Simulation summary

| formula | space group | theory | result |
|---|---|---|---|
| ThPoSe | Pnma, No. 62 | r2SCAN+rVV10 | mean Bader atomic volume of thorium 22.6 Å³; mean Bader atomic volume of polonium 37.4 Å³; mean Bader atomic volume of selenium 27.5 Å³ |
| Sc$_7$Sn$_3$N$_2$ | I4/mmm, No. 139 | DFT-r2SCAN | mean Bader atomic volume of scandium 11.9 Å³; mean Bader atomic volume of tin 39.8 Å³; mean Bader atomic volume of nitrogen 14.3 Å³ |
| NaAgFeF$_6$ | P4$_2$nm, No. 102 | r2SCAN+U | mean Bader atomic volume of sodium 8.0 Å³; mean Bader atomic volume of silver 15.6 Å³; mean Bader atomic volume of iron 7.2 Å³; mean Bader atomic volume of fluorine 14.8 Å³ |
| Pd$_4$CuIn | C2/m, No. 12 | DFT-r2SCAN | mean Bader atomic volume of palladium 16.1 Å³; mean Bader atomic volume of copper 12.0 Å³; mean Bader atomic volume of indium 14.3 Å³ |
| BaLa2TiO5 | Immm | r2SCAN+U | mean Bader atomic volume of barium 26.6 Å³; mean Bader atomic volume of lanthanum 19.4 Å³; mean Bader atomic volume of titanium 7.7 Å³; mean Bader atomic volume of oxygen 13.6 Å³ |
| Sr$_5$Pt$_2$Au | I4/mcm, No. 140 | DFT-r2SCAN | mean Bader atomic volume of strontium 23.4 Å³; mean Bader atomic volume of platinum 38.6 Å³; mean Bader atomic volume of gold 54.7 Å³ |
| Cu4AuZn | P21/m | DFT-r2SCAN | mean Bader atomic volume of copper 11.7 Å³; mean Bader atomic volume of gold 18.4 Å³; mean Bader atomic volume of zinc 11.6 Å³ |
| ScRhIrZn | Pmmm | DFT-r2SCAN | mean Bader atomic volume of scandium 9.1 Å³; mean Bader atomic volume of rhodium 18.2 Å³; mean Bader atomic volume of iridium 20.6 Å³; mean Bader atomic volume of zinc 11.3 Å³ |
| Sr3RhBi3 | C2/m | r2SCAN+rVV10 | mean Bader atomic volume of strontium 21.4 Å³; mean Bader atomic volume of rhodium 27.2 Å³; mean Bader atomic volume of bismuth 44.0 Å³ |
| Ag4BrClF2 | Pmmn | DFT-r2SCAN | mean Bader atomic volume of silver 20.2 Å³; mean Bader atomic volume of bromine 30.0 Å³; mean Bader atomic volume of chlorine 26.2 Å³; mean Bader atomic volume of fluorine 14.0 Å³ |
| NiO$_2$ | P6$_3$mc, No. 186 | r2SCAN+U+rVV10 | mean Bader atomic volume of nickel 6.7 Å³; mean Bader atomic volume of oxygen 11.1 Å³ |
| CaLaNpO6 | P-31c | DFT-r2SCAN | mean Bader atomic volume of calcium 11.9 Å³; mean Bader atomic volume of lanthanum 19.9 Å³; mean Bader atomic volume of neptunium 13.2 Å³; mean Bader atomic volume of oxygen 16.0 Å³ |
| CrRh$_2$Pt$_8$ | C2/m, No. 12 | DFT-r2SCAN | mean Bader atomic volume of chromium 9.3 Å³; mean Bader atomic volume of rhodium 13.5 Å³; mean Bader atomic volume of platinum 15.9 Å³ |
| Zn3As2O6 | P21/c | DFT-r2SCAN | mean Bader atomic volume of zinc 11.0 Å³; mean Bader atomic volume of arsenic 21.2 Å³; mean Bader atomic volume of oxygen 14.8 Å³ |
| YNiGa4 | Cmcm | DFT-r2SCAN | mean Bader atomic volume of yttrium 15.5 Å³; mean Bader atomic volume of nickel 14.7 Å³; mean Bader atomic volume of gallium 17.7 Å³ |
| TlCaHfF$_7$ | Cmcm, No. 63 | DFT-r2SCAN | mean Bader atomic volume of thallium 31.3 Å³; mean Bader atomic volume of calcium 11.3 Å³; mean Bader atomic volume of hafnium 9.4 Å³; mean Bader atomic volume of fluorine 15.5 Å³ |